* adsorbed IrCl(CO)₃ on Al/Ir-terminated IrAl(110): rev-vdW-DF2 (remark: some starts fell apart, so it may be short-lived) shortest Ir–Al bond length between adsorbate and surface 2.59 Å, shortest adsorbate-surface Ir-Ir bond length 2.80 Å, shortest C–Ir bond length between adsorbate and surface 2.00 Å, shortest C–Al bond length between adsorbate and surface 2.38 Å, shortest O–Al bond length between adsorbate and surface 2.03 Å, shortest Cl–Ir bond length between adsorbate and surface 2.51 Å